Ga4Al2N3As3 [P3m1], -3% biaxial strain in the (0001) plane by rev-vdW-DF2 → electronic DOS in a window of about ±0.4 eV centered on the Fermi energy 0.114 states/eV per atom
Sc3GaN4 [R-3m], +2.25% uniaxial strain along [11-20] by GGA-PBEsol → volume per atom 11 A^3/atom